Calculated properties

CaSnTe2 (P4/mmm) was studied in LDA, where its B0 equals 48 GPa.
Within PBEsol, ordered BeCdS0.5Te1.5 (P-4m2) is found to have a B0 of 55 GPa.
Within PET-OMAD-S (machine-learned potential), ordered Sr0.75Ca0.25Se (Pm-3m) is found to have a B0 of 49 GPa.
Ba2LaAu (P4/mmm) was studied in HSE06, where its B0 equals 21 GPa.
Within PBEsol, naumannite (Ag2Se) is found to have a B0 of 73 GPa.
Cd2GeO4 (I-42m) was studied in AM05, where its B0 equals 59 GPa.
AuGeTe4 (C2/m) was studied in MACE-MPA-0 (machine-learned potential), where its B0 equals 27 GPa.
CdY2SiO6 (R-3) was studied in PBEsol, where its B0 equals 143 GPa.